compound; space group; case; functional; remark; surface energy per unit area [J m⁻²]
CsVMo₂O₈(101̄0); P3̄m1; 14.7-Å-thick slab; SevenNet-l3i5 (machine-learned potential); -; 0.82
Ca2CdBi2; Cmc21; (010) surface, 17.5 Å film; DFT-PBEsol; -; 0.57
Ta4Co5; I4/mmm; (100) surface, 4.0 Å film; PBEsol+SOC; -; 3.23
VW₂(001); I4/mmm; 4.6-Å-thick slab; r2SCAN+rVV10+SOC; -; 4.70
ScInSe₂(112̄0); R3m; 3.8-Å-thick slab; DFT (r2SCAN); -; 0.37
RbTlS; C2/m; (110) surface, 16.8 Å film; DFT (LDA); doubtful: it includes the strain energy of another functional's geometry; 0.33
Rh₃Sn(111); Pm3̄m; 9.0-Å-thick slab; SCAN+rVV10; -; 1.63
MgCu₅(110); C2/m; 10.0-Å-thick slab; LDA (VWN); doubtful: it includes the strain energy of another functional's geometry; 1.80
BaAu₃Bi₃(0001); P6₃/m; 7.2-Å-thick slab; hybrid DFT (HSE06); doubtful: it includes the strain energy of another functional's geometry; 0.27
RuPtNi₂Al₄(110); P4mm; 6.4-Å-thick slab; SevenNet-l3i5 (machine-learned potential); -; 1.59
BaAg3Sn; I4mm; (100) surface, 5.0 Å film; PET-MAD-S 1.6 (machine-learned potential); -; 0.68
LaIrIn₂(001); Cmcm; 4.1-Å-thick slab; r2SCAN+SOC; doubtful: it includes the strain energy of another functional's geometry; 1.18
Sr₂SnS₃(001); C2/c; 11.9-Å-thick slab; SG4; doubtful: it includes the strain energy of another functional's geometry; 0.43
RhPt₄(110); I4/m; 13.1-Å-thick slab; SOGGA; doubtful: it includes the strain energy of another functional's geometry; 2.63
ScInAlN₃(010); C2/c; 9.3-Å-thick slab; DFT (r2SCAN); -; 2.25
In₃AsSb₂(010); Cmc2₁; 9.3-Å-thick slab; OFR2; doubtful: it includes the strain energy of another functional's geometry; 0.36